Calculated properties

[r2SCAN+rVV10] H-terminated Si(100)-(2×1) (one H per dimer atom), band of the antisymmetric deformation of CH3 bonded to O (4 modes per cell) at the reacting site after the step Si-H* + SiPh(OMe)3 → Si-SiPh(OMe)2* + MeOH, 1.2 nm² cell (remark: not checked against measurements; the product may have lower forms): infrared intensity I⊥ (per cell, field perpendicular to the surface plane) = 4.7 km/mol
[DFT (PBEsol)] hydroxylated α-cristobalite SiO₂(101) (single silanols, 4.9 OH/nm²), band of the bend of OH bonded to Si (the lower in wavenumber of 2 such; one mode per cell) at the reacting site after the step Hf-O-H* + InMe3 → Hf-O-InMe2* + CH4 (earlier: HfCl4 binds at O-H and loses Cl as HCl, then H2O replaces the grafted group's Cl with OH, releasing HCl (three times)), 1.6 nm² cell (remark: not checked against measurements; noisy force constants; the product may have lower forms): infrared intensity I⊥ (per cell, field perpendicular to the surface plane) = 4.4 km/mol
[DFT (PBEsol)] β-Si3N4(0001) with 6.0 NH2 and 6.0 NH per nm², band of the antisymmetric N-H stretch of weakly hydrogen-bonded NH2 bonded to Si (one mode per cell) at the reacting site after the step N-H* + Si(nPr)(OMe)3 → N-Si(nPr)(OMe)2* + MeOH, 1.5 nm² cell (remark: not checked against measurements; the product may have lower forms; rough, from few k-points): infrared intensity per cell, sum of the two in-plane polarizations = 110 km/mol